Formula, Symmetry, System, Method, Remark, Result
Cs4Na2SbP, P-6m2, -, r2SCAN, -, me* 0.19 m₀
Sn5S2Se2Te, R3m, "+1.6% biaxial strain in the (10-10) plane, other dimensions held", HSE06, -, theoretical band gap 0.3 eV
Sc2Se3 (scandium sesquiselenide), R-3, -, SevenNet-l3i5 (machine-learned potential), without LO-TO splitting, highest optical phonon frequency at Γ 296 cm^-1
Mo4Fe, I4/m, -, PBEsol, -, net magnetization 0.5 μB/atom
Nb6Si2BC, C2/m, -, vdW-DF-cx, -, DOS within ~0.2 eV of EF 0.409 states/eV per atom
MnFe5CoGe, P2/m, +2% biaxial strain in the (100) plane, SevenNet-0 (machine-learned potential), -, energy difference ΔE with respect to the unstrained lattice 9.130 meV/atom; mean in-plane stress σ∥ (positive = tensile) 6.077 GPa
TaVGe, Imma, "ε_[100] = -1.6%, uniaxial", r2SCAN, -, DOS within ~0.2 eV of EF 0.654 states/eV per atom; energy difference ΔE with respect to the unstrained lattice 3.146 meV/atom; longitudinal stress in uniaxial tension (+) or compression (−) -4.064 GPa
SiSb4Te7, P-3m1, "(0001) biaxial strain, ε = -1.2%", HSE12s, -, theoretical minimum vertical band gap 0.448 eV